Computed values

low-density a-InGaZnO$_4$ (ρ = 5.53 g/cm³), Zn atom (bonded to 4 O at 1.96 to 2.04 Å), quenched structure 4, no defects | HSE06 on r2SCAN geometries (remark: such values missed their lab check; a learned potential made the glass) | ⁶⁷Zn NQCC (C_Q): -11.3 MHz